{"formula": "α-cristobalite SiO2(101) surface with 4.9 single silanol groups per nm²", "case": "band of the bend of OH bonded to Si (mixed with the Si-O stretch of OH bonded to Si; the 4th highest in wavenumber of 4 such; one mode per cell) at the reacting site after the step O-H* + Si(nPr)(OMe)3 → O-Si(nPr)(OMe)2* + MeOH, 1.6 nm² cell", "xc": "GGA-PBEsol", "remark": "such values missed their lab check in r2SCAN+rVV10; the product may have lower forms", "harmonic wavenumber [cm-1]": 886}